Q: What does r²SCAN give for an O atom (bonded to 2 In, 1 Ga and 1 Zn at 1.86 to 2.32 Å) in reduced-density amorphous InGaZnO₄ (ρ = 5.53 g cm⁻³) (non-defective cell, melt-quench realization 7) (remark: such values missed their lab check; a learned potential made the glass)?
A: The ¹⁷O quadrupolar coupling constant C_Q is 4.50 MHz and the quadrupolar asymmetry is 0.41.

Q: What does HSE06 on r2SCAN geometries give for an O atom (bonded to 2 Ga and 1 Zn at 1.85 to 1.94 Å) (the lower in coupling of 2 such) in amorphous In-Ga-Zn oxide (In:Ga:Zn = 1:3:2) (defect-free, quenched sample 1) (remark: such values missed their lab check; a learned potential made the glass)?
A: The ¹⁷O quadrupolar coupling constant C_Q is 5.69 MHz.

Task: estimate the LAK on r2SCAN geometries result for an O atom (bonded to 2 In, 1 Ga and 1 Zn; to 2 In and 1 Ga without the defect; 2.84 Å from the defect) at an O vacancy holding two H (charge 0; as two H on metals; the missing O was bonded to 2 In and 2 Zn; nearest metals Zn at 1.8 Å, In at 2.2 Å, In at 2.4 Å, Zn at 3.0 Å and Ga at 3.4 Å) in amorphous multicomponent oxide with In, Ga and Zn cations in a mole ratio of 1:1:2 (remark: such values missed their lab check; a learned potential made the glass).
Answer: ¹⁷O quadrupolar coupling constant C_Q -1.74 MHz

Task: estimate the HSE06 on r2SCAN geometries result for an O atom (bonded to 1 In, 1 Ga and 2 Zn; 3.18 Å from the defect) at interstitial H (charge -1; as H on metal; nearest metals In at 1.8 Å, Ga at 2.2 Å, Zn at 2.3 Å, In at 3.1 Å and In at 3.3 Å) in amorphous multicomponent oxide with In, Ga and Zn cations in a mole ratio of 3:1:2 (remark: such values missed their lab check; a learned potential made the glass; usually not the lowest form at this charge).
Answer: ¹⁷O quadrupolar coupling constant C_Q 2.60 MHz

Task: estimate the HSE06 on r2SCAN geometries result for an O atom (bonded to 1 Ga and 3 Zn at 1.88 to 2.09 Å) in amorphous In-Ga-Zn oxide (In:Ga:Zn = 2:1:1) (defect-free, quenched sample 3) (remark: such values missed their lab check; a learned potential made the glass).
Answer: ¹⁷O quadrupolar coupling constant C_Q 3.79 MHz

Q: What does r²SCAN give for an O atom (bonded to 4 In; 3.18 Å from the defect) at an O vacancy (charge 0; the missing O was bonded to 2 In and 2 Zn; nearest metals In at 1.4 Å, Zn at 2.2 Å, Zn at 2.6 Å, Zn at 2.6 Å and In at 2.7 Å) in amorphous multicomponent oxide with In, Ga and Zn cations in a mole ratio of 5:1:6 (remark: such values missed their lab check; a learned potential made the glass)?
A: The ¹⁷O quadrupolar coupling constant C_Q is 3.89 MHz and the quadrupolar asymmetry is 0.69.

Q: What does r²SCAN give for an O atom (bonded to 2 In, 1 Ga and 1 Zn; 3.04 Å from the defect) at an O vacancy holding one H (charge -1; as H on metal; the missing O was bonded to 2 In, 1 Ga and 1 Zn; nearest metals Zn at 1.8 Å, In at 1.8 Å, Zn at 2.5 Å, In at 2.7 Å and In at 3.5 Å) in amorphous multicomponent oxide with In, Ga and Zn cations in a mole ratio of 4:1:1 (remark: such values missed their lab check; a learned potential made the glass; it may ionize in a larger cell; metals trap two of the electrons, and in HSE06 such forms are almost never as stable as charge +1)?
A: The ¹⁷O quadrupolar coupling constant C_Q is 2.21 MHz and the quadrupolar asymmetry is 0.77.

Task: estimate the HSE06 on r2SCAN geometries result for an O atom (bonded to 2 Ga and 1 Zn; 2.45 Å from the defect) at interstitial H (charge -1; as a hydroxyl; nearest metals Ga at 2.4 Å, Ga at 2.4 Å, Ga at 2.5 Å, Ga at 2.5 Å and Ga at 2.6 Å) in amorphous Ga-Zn oxide (Ga:Zn = 2:1) (remark: such values missed their lab check; a learned potential made the glass; metals trap two of the electrons, and in HSE06 such forms are almost never as stable as charge +1).
Answer: ¹⁷O quadrupolar coupling constant C_Q 6.03 MHz

Task: estimate the HSE06 on r2SCAN geometries result for an O atom (bonded to 4 Zn; 2.95 Å from the defect) at an O vacancy holding one H (charge +1; as H on metal; the missing O was bonded to 1 In and 3 Zn; nearest metals Zn at 1.9 Å, Zn at 2.0 Å, In at 2.4 Å, Zn at 2.8 Å and Zn at 3.1 Å) in amorphous indium zinc oxide with an atomic In:Zn ratio of 1:5 (remark: such values missed their lab check; a learned potential made the glass).
Answer: ¹⁷O quadrupolar coupling constant C_Q 2.06 MHz

Task: estimate the LAK on r2SCAN geometries result for an O atom (bonded to 1 In and 2 Ga; 2.54 Å from the defect) at an O vacancy holding one H (charge +1; as H on metal; the missing O was bonded to 1 In and 2 Ga; nearest metals Ga at 1.7 Å, In at 2.2 Å, Ga at 2.8 Å, In at 3.4 Å and Ga at 3.6 Å) in amorphous indium gallium oxide with an atomic In:Ga ratio of 1:1 (remark: such values missed their lab check; a learned potential made the glass; includes a lasting rearrangement of the glass).
Answer: ¹⁷O quadrupolar coupling constant C_Q 5.77 MHz